Calculated properties

- AlBNP in #25: DFT (LDA) (remark: doubtful: it includes the strain energy of another functional's geometry) formation energy per atom 0.16 eV per atom
- WMo3S7Se in #156: PBE+D3(BJ) formation energy per atom -0.95 eV per atom
- Ga4PAsSb2 in #160: DFT (r2SCAN) (remark: doubtful: it includes the strain energy of another functional's geometry) formation energy per atom -0.29 eV per atom
- LaNi5Sn in #194: DFT (PBE) formation energy per atom -0.34 eV per atom
- IrCoAl2 in #123: vdW-DF-C09 (remark: doubtful: it includes the strain energy of another functional's geometry) formation energy per atom -0.75 eV per atom
- PtNi2 in Cmcm: DFT (PBE) (remark: doubtful: it includes the strain energy of another functional's geometry) formation energy per atom -0.02 eV per atom
- monoclinic tungstic oxide in #14: rSCAN (remark: doubtful: it includes the strain energy of another functional's geometry) formation energy per atom -2.29 eV per atom; vs experimental value: formation enthalpy -842.7 kJ/mol (monoclinic, 298 K)
- RuNiSi in #216: SevenNet-l3i5 (machine-learned potential) formation energy per atom -0.01 eV per atom
- HfTiSbP in #156, ordering with P3m1 symmetry, 25% of pairs unlike: SevenNet-l3i5 (machine-learned potential) formation energy per atom -0.97 eV per atom
- Cd5Mg5S2Se8 in Cm: PET-MAD-S 1.6 (machine-learned potential) formation energy per atom -1.14 eV per atom
- SnAs2Te4 in #119: DFT (r2SCAN) formation energy per atom 0.07 eV per atom
- Gd3Ag4Ge4 in #71: PBE+U formation energy per atom -0.52 eV per atom